First-principles data

According to DFT-HSE06, defect chalcopyrite HgIn2Te4 (space group I-4) has an assured HSE06 electron DOS effective mass of 0.11 m_e.
At the DFT-HSE06 level, Ba$_2$SrUO$_6$ (space group #14) (carriers: electrons) shows an assured HSE06 electron DOS effective mass of 10.70 m_e, an electron Fermi-surface complexity factor calculated with the HSE06 hybrid functional of 0.1, an assured N$_v$*K* for electrons (HSE06) of 0.1, a HSE06 minimum direct CB1–CB2 splitting near the CBM of 0.00 eV and a HSE06 minimum same-k energy spacing from the lowest conduction band to the next near the conduction band minimum (up to 5 eV) of 0.00 eV.